tin at the coincidence interface of copper (111) with silicon-terminated 3C-SiC(111) (one solute atom per 0.72 nm², matched at 13:9 surface cells, rotated by 13.9°, SiC strained by -1.4% and -1.4%) was studied in PBEsol (remark: the same calculation in r2SCAN missed its lab check; an idealized interface, with no sites tried inside the SiC; the conductor would break within itself first; includes a transfer of charge that parted faces wouldn't have), where its free-surface minus interface segregation energy per solute atom (Rice-Wang, negative = embrittling), with the solute on the SiC fracture surface equals -1.88 eV.
Within r²SCAN+rVV10//rev-vdW-DF2, COH adsorbed on N-terminated ε-TaN(10-11) (remark: the same calculation in rev-vdW-DF2 missed its lab check) is found to have an E_form (ref. CH₄(g), H₂O(g), H₂(g)) of 1.03 eV.
Within HSE06 (relaxed in HSE06), a single N-for-O substitution in amorphous-phase InGaZnO₄ (at an O site originally bonded to Ga at 1.92 Å, Zn at 1.94 Å, Zn at 1.99 Å, Zn at 2.06 Å) (remark: a learned potential made the glass; not checked against measurements, and a related check on crystals missed; one site in one model) is found to have a (+1/0) defect level below the bottom of the conduction band of 1.07 eV, a (0/-1) defect level below the bottom of the conduction band of 1.38 eV, a (+1/-1) defect level above the top of the valence band of 1.30 eV, a (+1/0) defect level above the top of the valence band of 1.45 eV and a (0/-1) defect level above the top of the valence band of 1.14 eV.
A suspended 1.21 nm diameter [21̄1̄0]-oriented nanowire of hexagonal WC [P6̄m2, no. 187] (32 atoms per repeat, as W16C16) was studied in PBEsol + non-self-consistent spin-orbit coupling on rescaled r²SCAN geometries (remark: functionals differ widely on its moments; its moments gain little, and may vanish with more k-points; run without spin, though it may be magnetic), where its electronic density of states at the Fermi energy, N(EF) equals 0.456 states/(eV atom).
The 13 O atoms (those within 4 Å of the defect) at an O vacancy holding one H (charge +1; as H on metal; the missing O was bonded to 2 Ga and 1 Zn; nearest metals Zn at 1.9 Å, Ga at 2.1 Å, Ga at 2.2 Å, Ga at 3.2 Å and Zn at 3.2 Å) in amorphous Ga-Zn mixed oxide with a molar Ga-to-Zn ratio of 1:1 was studied in r2SCAN (remark: not checked against measurements; a learned potential made the glass; without the cell's charged background, about 0.2 eV higher per unit of positive charge), where its mean initial-state chemical shift in O 1s binding energy with respect to the same sites in the defect-free host equals 0.03 eV.
Within RPBE, cubic Ir [Fm3̄m, no. 225] (in tension along [100], other stresses relaxed) (remark: past the first instability in r2SCAN) is found to have a true tensile stress σ at ε = 12.5% of 39.2 GPa, a true tensile stress σ at ε = 15% of 42.1 GPa, a true tensile stress σ at ε = 17.5% of 43.9 GPa, a true tensile stress σ at ε = 20% of 44.9 GPa, a true tensile stress σ at ε = 22.5% of 45.2 GPa and a true tensile stress σ at ε = 25% of 45.2 GPa.
the reaction iPr-amd* → CH3CH(CH3)NC(CH3)NC(CH3)CH3* + H* on Al/Ni-terminated NiAl(110) (iPr-amd: N,N'-diisopropylacetamidinate) was studied in r²SCAN+rVV10//rev-vdW-DF2 (remark: not checked against measurements), where its surface reaction energy ΔE, each adsorbate in its own cell equals 0.32 eV.
wurtzite Al0.83Sc0.17N with Ga on 33.3% of the cation sites (stress-free, one quasi-random Al24Ga16Sc8N48 cell, lowest unconstrained path found for polarization reversal in 48 formula units) was studied in r2SCAN (remark: not checked against measurements), where its polarization switching barrier equals 90.5 meV per formula unit.
the gas-phase ion-pair formation e⁻ + InMe2(OiPr) → InMe(OiPr)⁺ + CH3⁻ + e⁻ was studied in B2GP-PLYP-D3(BJ)//ωB97X-D3(BJ) (remark: not checked against measurements), where its 0 K thermochemical limit for the reaction equals 8.92 eV.
Within PBEsol, randomly distributed B interstitials in hexagonal Ru [P6₃/mmc, no. 194] (6.2 per 100 lattice sites) is found to have an electronic density of states at the Fermi energy, N(EF) of 0.78 states/(eV atom).
An I atom (bonded to Hf, and to Ti of the surface; one of 4 alike) of intact adsorbed HfI4 on TiN(100) (clean surface) (coverage 0.86 per nm²) was studied in PBEsol ΔSCF on r²SCAN+rVV10 geometries (remark: its lab check passed, but had no case like this), where its I 3d5/2 core-level binding energy (CLBE, Fermi-level reference, aligned to one measured peak) equals 620.19 eV.
CaZn2 [P63/mmc] (r2SCAN structure) was studied in r²SCAN + Boltzmann transport with a constant relaxation time (remark: this method missed its lab check on Hall coefficients for a constant mean free path), where its ordinary Hall coefficient for B ∥ a and ωcτ ≪ 1 at 295 K (RH < 0 for electrons) equals 1.19 ×10⁻¹⁰ m³/C, its low-field ordinary Hall coefficient RH at 295 K for B ∥ c equals 1.83 ×10⁻¹⁰ m³/C and its directional mean of the ordinary Hall coefficient for ωcτ ≪ 1 at 295 K (RH < 0 for electrons) equals 1.41 ×10⁻¹⁰ m³/C.
Fe on Hf's site in monoclinic HfO2 [P21/c] (in its lowest form at each charge) was studied in DD-r²SCAN (remark: the supercell may bias an open shell's anisotropy; not checked against measurements), where its lowest principal value of the defect elastic dipole, q = -2, Fermi energy at the valence-band maximum (expansion positive) equals -0.4 eV, its intermediate principal component of the defect elastic dipole in charge state -2, Fermi energy at the valence-band maximum, positive for a defect that expands the host equals 2.1 eV and its highest principal component of the elastic dipole tensor, P_max (charge state -2, Fermi level at the valence band maximum, positive for expansion of the host) equals 10.1 eV.
Within r²SCAN+rVV10, the reaction O-Hf(NEtMe)3* + H2O + H2O → O-Hf(NEtMe)2(OH)* + HNEtMe + H2O (co-reactant's ligand exchange; following O-H* + Hf(NEtMe)4 → O-Hf(NEtMe)3* + HNEtMe; the grafted Hf is bonded to one O and one OH of the surface) on α-cristobalite SiO₂(101) with 4.9 Q3 silanols (single Si-OH) per nm² (1.63 nm² cell) (remark: not checked against measurements) is found to have an energy of co-adsorbing both molecules ahead of reaction (negative when bound) of -1.33 eV, a reaction energy ΔE, separated reactants → separated products of -0.41 eV, an energy change from the separated reactants to the separated products, at the energetically preferred site found of -0.62 eV, an energy of the adsorbed products relative to the separated reactants, before desorption of -1.60 eV and a desorption energy E_des of both volatile products of 1.19 eV.
A Si atom (bonded to 4 O at 1.62 to 1.66 Å; 0.2 Å into the amorphous Y2O3 from the interface) in a stack of all-amorphous Y₂O₃-on-SiO₂ stack was studied in r²SCAN ΔSCF on HSE06 geometries (remark: atoms' shifts narrowly missed their lab check; one small model of the interface; the frozen core made Si's shifts 12% too large in test molecules; includes this model's interface dipole), where its Si 2p CLS vs. mean BE inside a-SiO₂ equals -1.53 eV.
Within r2SCAN, a Zn atom (bonded to 4 O at 1.91 to 2.11 Å) (the higher in coupling of 2 such) in amorphous In-Zn mixed oxide with a molar In-to-Zn ratio of 1:5 (defect-free, quenched sample 2) (remark: such values missed their lab check; a learned potential made the glass; the sign means little, as η is near 1) is found to have a nuclear quadrupole coupling constant C_Q of ⁶⁷Zn of 19.2 MHz and a quadrupolar asymmetry parameter ηQ of 0.99.
NO on a fluorinated rutile TiO₂(110) slab with 5.2 terminal and 5.2 bridging F per square nanometre (coverage 0.87 per nm², intact) was studied in HSE06-D3//r²SCAN+rVV10 (remark: not checked against measurements; the program warned about an electronic state; the gap nearly closes, so it's sensitive to the cell and method; depends on the slab's thickness; the surface is metastable, as it has a lower form), where its binding energy to the surface (negative if bound) equals -0.15 eV.
Within B2GP-PLYP-D3(BJ)//ωB97X-D3(BJ), the gas-phase dissociative ionization e⁻ + AlCl2(NMe2) → AlCl2 + NMe2⁺ + 2 e⁻ (remark: not checked against measurements; a ground state's spin is unsure; the ion is taken intact, though it has a lower isomer) is found to have a 0 K thermochemical limit for the reaction of 12.82 eV.
Within HSE06 on r²SCAN geometries, an In atom (with a share of the trapped electrons; neighbours O at 2.05, 2.10, 2.17 and 2.28 Å; nearest metal In at 2.76 Å; 2.39 Å from the defect) at an O vacancy holding one H (charge -1; as H on metal; the missing O was bonded to 1 In and 2 Zn; nearest metals Zn at 1.9 Å, Zn at 2.2 Å, In at 2.4 Å, In at 2.8 Å and Zn at 3.1 Å) in amorphous indium gallium zinc oxide with an atomic ratio of In:Ga:Zn = 2:1:3 (remark: such values missed their lab check, which had only other elements; a learned potential made the glass; it may ionize in a larger cell; metals trap two of the electrons, and in HSE06 such forms are almost never as stable as charge +1) is found to have a C_Q (e²qQ/h) of ¹¹⁵In of 322 MHz and a quadrupolar asymmetry parameter ηQ of 0.55.
the (112̄0)-plane 180° domain wall of wz-Zn₀.₈₃₃Ca₀.₁₆₇O (the armchair inversion boundary, one random arrangement of 240 sites) was studied in PBEsol on r²SCAN+rVV10 geometries (remark: not checked against measurements), where its domain wall energy equals 156 mJ/m² and its average activation energy per unit wall area for moving a flat domain wall by one step equals 106 mJ/m².
Within rev-vdW-DF2, an ordered monolayer of the alkyne C10H18 (R-C≡CH → RCC* + ½ H2, R = octyl) on clean Au(111) (4.58 molecules per nm², 1 per cell) (remark: this kind of calculation missed its lab check; such changes were mostly too negative; without the herringbone reconstruction) is found to have a work function difference (coated minus uncoated) of -2.19 eV.
Within HSE06, interstitial H near the interface of SiO2 on Si(001) under 1.5% biaxial tension (0.4 Å into the amorphous SiO2 from interface 1, bonded to 1 Si at charge +1, bonded to 1 H at charge -1, Fermi level at the VBM of Si, against H2 molecules) (remark: one site in one model; the defect moves or rebonds away from this site; not converged with the cell's size; its depth differs with its charge; not checked against measurements) is found to have a ΔEf, charge state -1 of 1.92 eV.
Within r²SCAN+rVV10, wurtzite GaN with Y on 8.33% of the cation sites ((0001) film at -3% biaxial strain, one quasi-random Ga44Y4N48 cell) (remark: this method missed its lab check) is found to have a high-frequency dielectric constant perpendicular to the c axis of 5.42 and an ion-clamped dielectric constant parallel to c of 5.78.
Within r2SCAN, the Frank partial bounding an extrinsic stacking fault in cubic Ge [Fd3̄m, no. 227] (Burgers vector 1/3⟨111⟩, line along ⟨110⟩, fault plane (111), core structure: 5/7 ring, with every atom fourfold, dipole array with cores 20 Å apart) (remark: not checked against measurements; the cell has little or no gap, so it may not be converged) is found to have a minimum bond angle in the dislocation core of 87 degrees and a θ_max at the core of 132 degrees.
Within rev-vdW-DF2, Mo(PhEt) adsorbed on Mo(110) precovered with 8.0 O per nm² (1.12 nm² cell, PhEt: ethylbenzene) is found to have a net QTAIM charge on the adsorbate of 0.62 e, a ΔWF on adsorption of -1.27 eV and a highest harmonic wavenumber of the adsorbate of 3115 cm-1.
The reaction Si-C + HF → Si-F + H-C of one molecule with one Si-C bond in hydrogenated amorphous SiC with 42 atomic percent hydrogen (simulated as Si₄₀C₄₄H₆₀) (at one 1.95 Å bond picked as typical, with the attacked Si bonded to 1 H and 3 C, and the leaving C to 4 Si at angles of 108°, 109° and 110° to the bond) was studied in r²SCAN on r²SCAN+rVV10 geometries (remark: barely checked against measurements; the glass is a bond-switching model; probably about 0.2 eV too low, to judge by coupled cluster on molecules; the highest of 2 saddles; a higher saddle may lie on the way), where its barrier height ΔE‡ relative to the infinitely separated molecule and glass equals 2.05 eV and its activation energy relative to the molecule's lowest-energy state next to the bond equals 2.04 eV.
oxygen interstitial defect in a-In-Zn-O, In/Zn = 5/1 (at a site where it rests at charge 0 as a peroxide ion, with O bonded to Zn at 1.95 Å, In at 2.36 Å, and O bonded to Zn at 2.12 Å, In at 2.15 Å, Fermi level at the conduction band minimum, against ½O2) was studied in HSE06 (remark: a learned potential made the glass; not checked against measurements, and a related check on crystals missed; one site in one model), where its ΔEf (charge 0) equals 0.46 eV and its ΔEf (charge -2) equals -0.14 eV.
the gas-phase dissociative electron attachment e⁻ + TaEtCl → TaEt + Cl⁻ was studied in ωB97M-V//ωB97X-D3(BJ) (remark: not checked against measurements; a ground state's spin is unsure), where its 0 K thermochemical limit for the reaction equals 1.61 eV.
the breakup of an adsorbed O₂ molecule into 2 surface-bound oxygen atoms on the Si-terminated (011) face of IrSi (unit cell edges b < a < c) was studied in rev-vdW-DF2 (remark: this method missed its lab check; it probably has a faster way to split), where its transition-state energy relative to the adsorbed reactant equals 0.01 eV and its transition-state energy referenced to the vapor-phase reactant equals -2.22 eV.
Within optB88-vdW//rev-vdW-DF2, SiF₃N(CH₃)₂(ads) on hex. MoSi₂(101̄1) (Si-term.) (remark: the same calculation in rev-vdW-DF2 missed its lab check) is found to have a ΔE_ads (negative for stable adsorption) of -0.64 eV and a formation energy with respect to gaseous CH₄, NH₃, SiH₄, HF and H₂ of -3.42 eV.
Within r2SCAN, a Ga dangling bond (backed by three N) with added F near the interface of Al2O3 on Al0.25Ga0.75N(0001) (0.8 Å into the Al0.25Ga0.75N from interface 1, the Ga face, (0001), of Al0.25Ga0.75N against Al2O3) (remark: one site in one model; the site was built around H, so may be tight; a lower structure may be missing; the passivant also bonds to other atoms; not checked against measurements) is found to have a binding energy of F relative to a free F atom (positive if bound), charge state 0 before and after binding of 5.65 eV, an Eb vs. free F atom (EF = EV of Al₀.₂₅Ga₀.₇₅N, positive when bound) of 3.35 eV, an energy gain on capture of a neutral F atom from vacuum (Fermi level at the centre of the Al₀.₂₅Ga₀.₇₅N gap, positive if exothermic) of 4.80 eV and a binding energy relative to an isolated F atom with the Fermi level at the conduction band minimum of Al₀.₂₅Ga₀.₇₅N (positive = bound) of 5.58 eV.
Within detailed balance with unit sticking on rev-vdW-DF2, CH₃C(CH₃)NH* on Co/Si-terminated CoSi(100) (remark: this method missed its lab check on binding energies) is found to have a desorption rate constant at 200 °C, log10(k/s⁻¹) of 0.8, a desorption rate constant at 300 °C, log10(k/s⁻¹) of 3.9 and a desorption rate constant at 400 °C, log10(k/s⁻¹) of 6.0.